1. RuCp2 adsorbed on α-cristobalite SiO2(101) with 4.9 Cl per nm², molecular adsorption, coverage 0.61 nm⁻²: r²SCAN+rVV10 (remark: not checked against measurements) adsorption energy E_ads (negative = exothermic) -0.47 eV
2. dissociation of surface-bound SiI3N(C(CH3)(NCH3))(CH3) into surface-bound SiI2N(C(CH3)(NCH3))(CH3) and I on Ni/Si-terminated NiSi(010) (axes b < a < c): RPBE//rev-vdW-DF2 (remark: may include a sideways shift of the top layer, which this method favours) transition-state energy relative to the gas-phase reactant 0.44 eV